Compound; Symmetry; Theory; Remark; Static εr; measured
Ga2AlSb2P; Imm2, No. 44; PBEsol; doubtful; 15.8; -
B1 RbF; -; PBEsol; -; 6.9; static permittivity = 6.48 (290 K)
LaHfPO6; P312, No. 149; PBEsol; -; 19.1; -
MgSc2SiO6; R-3, No. 148; PBEsol; -; 15.7; -